Calculated properties

Ag4Bi in Ccce / MACE-MPA-0 (machine-learned potential) / ΔE_f 0.12 eV per atom
Be2InN2Cl in P-6m2 / GGA-PBE / ΔE_f -0.31 eV per atom
CrIn2O4 in Fd-3m, #227 / r²SCAN (remark: not the ground state; doubtful: it includes the strain energy of another functional's geometry) / ΔE_f -1.68 eV per atom
Ni2InSb in P21, #4 / r²SCAN (remark: doubtful: it includes the strain energy of another functional's geometry) / ΔE_f 0.01 eV per atom
NiAg in Cmmm, #65 / revTPSS (remark: doubtful: it includes the strain energy of another functional's geometry) / ΔE_f 0.35 eV per atom
EuNdNi12P7 in P-6 / PBE+U / ΔE_f -0.71 eV per atom
Ni2SeS in P-6m2, #187 / GGA-PBE / ΔE_f -0.23 eV per atom
NbMnB2 in Amm2, #38 / r²SCAN (remark: doubtful: it includes the strain energy of another functional's geometry) / ΔE_f -0.56 eV per atom
LiGe3P3 in Pmc21, #26 / SevenNet-l3i5 (machine-learned potential) / ΔE_f -0.20 eV per atom
In3NPAs in Imm2 / rSCAN (remark: doubtful: it includes the strain energy of another functional's geometry) / ΔE_f -0.13 eV per atom
sodium bismuth sulfide in Fdd2, #43 / r²SCAN / ΔE_f -0.88 eV per atom
TiSSe in P3m1, #156 / r²SCAN (remark: doubtful: it includes the strain energy of another functional's geometry) / ΔE_f -1.39 eV per atom
B2NAs in P-6m2 / rev-vdW-DF2 / ΔE_f 0.68 eV per atom
AgNaS in Cmcm, #63 / PET-OMAD-S (machine-learned potential) / ΔE_f -0.57 eV per atom
WSbF in P-6m2, #187 / rev-vdW-DF2 / ΔE_f -0.14 eV per atom
Na2NbOsO6 in R-3, #148 / MACE-MPA-0 (machine-learned potential) / ΔE_f -1.98 eV per atom
W4SSe6Te in Cm, #8 / rev-vdW-DF2 / ΔE_f -0.53 eV per atom
rocksalt tin antimonide in Fm-3m, #225 / revTPSS / ΔE_f -0.05 eV per atom
Ba5HoNi3Ag3 in Pmc21, #26 / GGA-PBE / ΔE_f -0.09 eV per atom
MgInGaSnN4 in Pm, #6 / PET-OMat-S (machine-learned potential) / ΔE_f -0.28 eV per atom
Ru2Co3Cu5 in P-6m2, #187 / GGA-PBE / ΔE_f 0.10 eV per atom
Cs2SnPbI6 in P4/m, #83 / GGA-PBEsol / ΔE_f -1.15 eV per atom
rocksalt tantalum carbide / SevenNet-0 (machine-learned potential) / ΔE_f -0.64 eV per atom [measured: formation enthalpy = -144.1 kJ/mol (298 K)]
Fe3PtCo4 in P4/mmm, #123 / GGA-PBEsol / ΔE_f -0.02 eV per atom